formula; space group; functional; shear modulus [GPa]; Young's modulus [GPa]
Co₂Ga₄O₉; C2/m, monoclinic; r2SCAN+U; 88; 230